DFT results

compound  symmetry  method  remark  result
tin(II) phenylphosphonate (C₆H₅O₃PSn)  Cc  r2SCAN+rVV10  -  electron mass (at 6° from a) 1.8 m_e; electron mass (at 6° from the normal to the ab plane) 1.9 m_e; electron mass (along b) 7.8 m_e
ScAu₈  I4/mmm  r2SCAN  -  mean Bader basin volume (Sc) 10.0 Å³; mean Bader basin volume (Au) 18.8 Å³
Ca2Au3Sn  Pmm2  r2SCAN  -  colour CIELAB (L*) 74; colour CIELAB (a*) 2; colour CIELAB (b*) -3; colour CIELAB (C*) 4
Y2MgTiN  P4/mmm  r2SCAN  -  plasma frequency 2.21 eV; rms Fermi velocity 2.45 ×10⁵ m/s; resistivity times mean free path 26.5 ×10⁻¹⁶ Ω m²; lowest plasma frequency 2.09 eV; highest plasma frequency 2.43 eV; resistivity times mean free path along best axis 22.4 ×10⁻¹⁶ Ω m²
PbMgSn₂Cl₈  P2/m  r2SCAN+rVV10  -  field gradient Vzz (Pb) 10.1 ×10²¹ V/m²; field gradient's asymmetry (Pb) 0.83; field gradient Vzz (Mg) -0.159 ×10²¹ V/m²; field gradient's asymmetry (Mg) 0.83; quadrupole coupling size (Mg) 0.764 MHz; highest NQR line (Mg) 0.208 MHz
EuMnNH₂  P4/mmm  r2SCAN  -  wavelength (dip in reflectance) 660 nm; reflectance (dip in reflectance) 36 %
C₁₆H₁₄S₂  P1̄  r2SCAN + SOC  -  valence spin splitting 0.00 meV; valence spin splitting coefficient α 0.00 eV Å; conduction spin splitting 0.00 meV; conduction spin splitting coefficient α 0.00 eV Å
HfZrFe₄  F4̄3m  r2SCAN  -  nearest neighbours (Fe–Fe) 2.49 Å; nearest neighbours (Hf–Fe) 2.93 Å; nearest neighbours (Zr–Fe) 2.93 Å
SrEr₂Se₄  Pnma  r2SCAN+rVV10  -  field gradient Vzz (Sr) 0.25 ×10²¹ V/m²; field gradient's asymmetry (Sr) 0.44; quadrupole coupling size (Sr) 1.86 MHz; highest NQR line (Sr) 0.304 MHz
NdIrSi  P2₁3  r2SCAN  metallic, and in good metals electrons carry most of the heat  bulk over shear modulus 6.50; longitudinal sound speed 4.06 km/s; transverse sound speed 1.45 km/s; mean sound speed 1.65 km/s; Debye temperature 177 K; minimum lattice thermal conductivity 0.51 W/(m K)
Mg3RuRh2Sn3  P-62m  r2SCAN  -  calculated band gap 0.0 eV
CuAuSb  P4/nmm  r2SCAN  -  states at the Fermi level per eV per atom of its element (Cu 3d) 0.14; states at the Fermi level per eV per atom of its element (Au 5d) 0.12; states at the Fermi level per eV per atom of its element (Sb 5s) 0.052; states at the Fermi level per eV per atom of its element (Sb 5p) 0.62
Ca₃Ga₄Al₇  C2/m  r2SCAN  -  calculated band gap 0.0 eV
Pd2RhSb  P4/mmm  r2SCAN  -  states at the Fermi level 0.31 per eV per atom
Ti4Mo3Ni  Pmmm  r2SCAN  -  formation energy -0.1 eV per atom
ZrTiNi2Cu2Al2  P-4m2  r2SCAN  -  nearest neighbours (Cu–Al) 2.54 Å; nearest neighbours (Ti–Cu) 2.54 Å; nearest neighbours (Ni–Al) 2.55 Å; nearest neighbours (Ti–Ni) 2.55 Å; nearest neighbours (Zr–Ni) 2.67 Å
KNdTe₂  R3̄m  r2SCAN+rVV10  -  shear modulus 19.0 GPa; Young's modulus 47.1 GPa; Poisson ratio 0.24; density 4.94 g/cm³; hydrostatic bulk modulus 30.1 GPa; universal anisotropy index 0.98
La₃Pd₂Cu₃  Cmcm  r2SCAN  -  resistivity times mean free path along worst axis 35.0 ×10⁻¹⁶ Ω m²
Hf₅Co₂  C2/c  r2SCAN  -  electrons per atom (filled shells, Hf 5d) 3.1; band centre from the Fermi level (filled shells, Hf 5d) -2.03 eV; electrons per atom (filled shells, Co 3d) 7.9; band centre from the Fermi level (filled shells, Co 3d) -2.16 eV
TlHgRuCl₆  C2  r2SCAN+rVV10  -  effective density of valence states at 300 K 2.9e+19 per cm³; distance to the next valence band of its spin 0.03 eV; distance to the valence top of the other spin 0.34 eV
La3(BO3)S3  P-1  r2SCAN shifted to the HSE06 gap  -  refractive index at 589 nm (at 25° from c) 2.34; refractive index at 589 nm (at 27° from a) 2.38; refractive index at 589 nm (at 17° from b) 2.41
Na6HfF12  P-1  r2SCAN  -  mean Bader charge (Na) 0.91 e; mean Bader charge (Hf) 2.90 e; mean Bader charge (F) -0.70 e
CaP₂S₆  C2/c  r2SCAN + SOC  -  valence spin splitting 0.00 meV; valence spin splitting coefficient α 0.00 eV Å; conduction spin splitting 0.00 meV; conduction spin splitting coefficient α 0.00 eV Å
BiFeO(AsO₄)  P1̄  r2SCAN+U shifted to the HSE06 gap  -  refractive index at 589 nm (nearly perpendicular to the ac plane) 2.08; refractive index at 589 nm (at 41° from a) 2.12; refractive index at 589 nm (at 47° from c) 2.15
La₂RuAg  Fm3̄m  r2SCAN  -  mean Bader basin volume (La) 22.4 Å³; mean Bader basin volume (Ru) 29.0 Å³; mean Bader basin volume (Ag) 24.8 Å³
ScGa  Cmmm  r2SCAN  -  field gradient Vzz (Sc) -0.49 ×10²¹ V/m²; field gradient's asymmetry (Sc) 0.19; quadrupole coupling size (Sc) 2.60 MHz; highest NQR line (Sc) 0.554 MHz; field gradient Vzz (Ga) -5.74 ×10²¹ V/m²; field gradient's asymmetry (Ga) 0.79
Y₂MgPt₃Ge₄  P4̄m2  r2SCAN  -  elastic constant (C11) 161 GPa; elastic constant (C12) 82.1 GPa; elastic constant (C13) 118 GPa; elastic constant (C33) 175 GPa; elastic constant (C44) 48.5 GPa; elastic constant (C66) 49.3 GPa
Cs₂SrZn₂Se₄  C2/m  r2SCAN+rVV10 shifted to the HSE06 gap  -  refractive index at long wavelengths 2.19; electronic permittivity 4.78; refractive index at 589 nm 2.30; birefringence at long wavelengths 0.061; birefringence at 589 nm 0.068; Abbe number 14
Hf₃Ti₂Sb₃  P6₃/mcm  r2SCAN  -  permittivity at 633 nm (ε1) 4.6; permittivity at 633 nm (ε2) 18
CuGaRhO₄  Imma  r2SCAN  -  volume 11 Å³ per atom
C13H10ClNO2  P-1  r2SCAN+rVV10  -  electron mass (at 19° from the normal to the ab plane) 3.1 m_e; electron mass (at 15° from a) 6.7 m_e; electron mass (at 12° from b) 17 m_e
BaPd₄Ag₂  I4/mmm  r2SCAN  -  interband ε2 (0.5 eV) 39; interband ε2 (0.75 eV) 37; interband ε2 (1 eV) 27; interband ε2 (1.25 eV) 22; interband ε2 (1.5 eV) 17; interband ε2 (2 eV) 13